Q: What does r2SCAN+rVV10//rev-vdW-DF2 give for H abstraction from the hfac ligand, Rh(hfac)(CO)2* → Rh(CF3C(O)CC(CF3)O)(CO)2* + H*, on CH3-covered Rh(111) (2.5 nm⁻²) (1.57 nm² cell, hfac: hexafluoroacetylacetonate) (remark: the same calculation in rev-vdW-DF2 missed its lab check on clean surfaces' barriers; the search may have missed a lower arrangement of the layer; the slab's lower magnetic state isn't used)?
A: The intrinsic activation energy of the surface step, from the adsorbed reactant is 1.72 eV, the apparent activation energy relative to the gas-phase reactant is -2.54 eV and the difference in gas-referenced transition-state energy between the covered and clean surfaces (covered − clean) is 0.23 eV.

Q: What does rev-vdW-DF2 give for the reaction Ru(cymene)(tmm)* → Ru(cymene)* + tmm* on Ru(0001) precovered with 3.8 NH per nm² (1.59 nm² cell, cymene: p-cymene, tmm: trimethylenemethane) (remark: this method missed its lab check on clean surfaces' barriers; the path may rise further; only an estimate, as no saddle converged)?
A: The intrinsic activation energy of the surface step, from the adsorbed reactant is 1.37 eV and the apparent activation energy relative to the gas-phase reactant is 0.40 eV.